First-principles data

| Formula | Space group | Method | E_f [eV/atom] |
|---|---|---|---|
| Zr6Mo | R-3, rhombohedral | PET-OMat-S (machine-learned potential) | 0.05 |
| ZrPdPtTl | F-43m | DFT-PBEsol | -0.57 |